PBEsol run on FeRhNi₆ (#123), neutral Rh-on-Fe antisite (RhFe), 32-atom cell finished: density of states within about 0.4 eV of the Fermi level = 1.362 states/eV per atom, spin polarisation near the Fermi level = -42.25 %, net spin moment of the cell = 28.11 μB, largest spin moment on one atom = 2.895 μB
SevenNet-0 (machine-learned potential) run on PbCaZnS3 (Cmcm) finished: energy of formation = -1.08 eV/atom
LDA run on Mg₃PdAl₃Ge₂ (101̄0) (#189), 11.7 Å film finished: density of states within about 0.2 eV of the Fermi level = 0.307 states/eV per atom
HSE06 run on ordered Mg₀.₅Zn₀.₅Zr₂ (110) (#123), 6.6 Å film finished: work function = 3.75 eV
r2SCAN+SOC run on HfTa₂Cr₈Al (#156), Zr-on-Ta substitution (ZrTa) (next to 12 Cr, 3 Hf and 1 Ta), 1 in 6 finished: substitution energy = 0.57 eV
r²SCAN run on Au₃InSb₂ (001) (#139), 8.6 Å film finished: density of states within about 0.2 eV of the Fermi level = 0.370 states/eV per atom
SG4 run on CdHg₃ZnSe₅ (100) (#44), 8.5 Å film (remark: doubtful: it includes the strain energy of another functional's geometry) finished: surface energy = 0.20 J/m2
DD-RSH-CAM run on Bi2Se3O10 (C2/c), P substituting for Se (3-fold site), 1 in 6 finished: theoretical widest gap near the Fermi level = 3.752 eV, theoretical gap between filled and empty levels = 3.752 eV, net spin moment of the cell = 1 μB, largest spin moment on one atom = 0.199 μB
r2SCAN+D3(BJ)+SOC run on Mg₆Ga₂N (111) (#225), 19.8 Å film finished: density of states within about 0.2 eV of the Fermi level = 0.386 states/eV per atom
r²SCAN run on Ni₂Cu₂Al₂In (#38) finished: density = 7.481 g/cm³, mean distance to the nearest neighbour = 2.512 Å, lattice constant a = 4.215 Å, lattice constant b = 4.223 Å, lattice constant c = 20.61 Å, mean distance from Al to its 14 nearest neighbours = 2.744 Å
r²SCAN run on Y2NBr3 (C2/m) finished: hole mass (harmonic mean over directions) = 2.943 m_e
PBEsol run on Nb4AlC3 (P63/mmc), Si substituting for C (site 1 of 2), 16.7% Si finished: density of states within about 0.4 eV of the Fermi level = 0.468 states/eV per atom
HSE06 run on SrCeN₂ (#166) (remark: doubtful: it includes the strain energy of another functional's geometry) finished: energy of formation = -1.36 eV/atom
r2SCAN+SOC run on Sr2PdGe2 (C2/m), (010) surface, 8.8 Å film finished: work function = 2.92 eV
r2SCAN+D3(BJ) run on NbS₂H (#160) finished: theoretical band gap = 1.88 eV
EAM (force field) run on Pt₂AgCu₄ (#160) finished: volume = 13.3 Å³/atom